Calculated properties

BCN (Imm2, No. 44); r²SCAN+rVV10; volumetric mass density: 2.18 g/cc; decomposition energy ΔE$_{d}$ (compound minus competing phases): 121 meV atom⁻¹; cohesive energy of the solid: 7.09 eV/atom [experiment: BCN (hexagonal): density = 2.237 g/cm³ (powder, X-ray density, sample 2 of 3, X-ray diffraction)]